DFT results

a-HfO2 (6.7 OH/nm²), reaction O-[C3H9Si]* + InCp → O-In* + [C3H9Si]C5H5 (InCp = (cyclopentadienyl)indium) at a full inhibitor layer of (dimethylamino)trimethylsilane (bound by SiMe3(NMe2) + H* → SiC3H9* + C2H7N; 2.5 per nm²), 1.19 nm² cell
functional: HSE06-D3(BJ)//r2SCAN+rVV10
remark: not checked against measurements; one patch of a glass that a learned potential made
energy of the adsorbed products relative to the separated reactants: 0.34 eV
reaction energy from the separated reactants to the separated products: 0.77 eV

TiN(111), with a full layer of O in the places of the next N, and H on one O in three, reaction Ru(cymene)(chd) → C16H21Ru* + H* (by C-H scission; Ru(cymene)(chd) = (1,3-cyclohexadiene)(p-cymene)ruthenium), 0.93 nm² cell
functional: r2SCAN+rVV10
remark: crowded by its periodic images
d_TS(H–O) of the bond formed in the reaction: 0.96 Å
d_TS(C–O) of the bond formed in the reaction: 1.95 Å
d_TS(C–H) of the bond cleaved in the reaction: 2.76 Å
lower bound on the magnitude of the imaginary vibrational frequency at the transition state: 351 cm⁻¹

native-oxide model for ruthenium consisting of a disordered RuO2 layer on Ru(0001) with 3.8 OH per square nanometre, reaction C3H9OSi* + H2 → C3H10OSi + H* at a full inhibitor layer of (dimethylamino)trimethylsilane (bound by SiMe3(NMe2) + H* → SiC3H9* + C2H7N; 2.5 per nm²), 1.57 nm² cell, gas at 10 Pa
functional: transition-state theory on r2SCAN+rVV10
remark: this method missed its lab check on layers' densities and losses; one patch of a glass that a learned potential made; with estimated vibrations
E_a for desorption of the gaseous product (Arrhenius, 250 °C): 1.41 eV
base-10 logarithm of the Arrhenius A factor for release of the gaseous product from the surface, in s⁻¹, at 250 °C: 18.4
common logarithm of k_des in s⁻¹ for the volatile product at 250 °C: 4.9

amorphous SiO2 (4.1 OH per nm²) after chemisorption of Mo(PhEt)2 as O-Mo(PhEt)(PhEt·H)* at O-H* sites, with no ligand released, reaction Mo(PhEt)(PhEt·H)* + H2 → MoH(PhEt)(PhEt·H)* + H* (with that H on an atom that held the fragment, and then MoC16H22 leaves to the gas), 1.45 nm² cell, gas at 10 Pa
functional: transition-state theory on r2SCAN+rVV10
remark: not checked against measurements; a lower path may exist; an approximate top, which may be no true saddle; one patch of a glass that a learned potential made; the precursor's own reaction is doubtful; the saddle covers only part of the step; the slab has a lower form
Arrhenius E_a of the reaction from the adsorbed state at 250 °C: 0.98 eV
log10(A / s⁻¹) for the reaction from the adsorbed state at 250 °C: 11.1
common logarithm of the forward reaction rate coefficient (per second, from the adsorbed state) at 250 °C: 1.7
common logarithm of the rate coefficient for the reverse process (per second) at 250 °C: 4.3
log10 of the probability of reaction per gas-surface collision at 250 °C: -11.3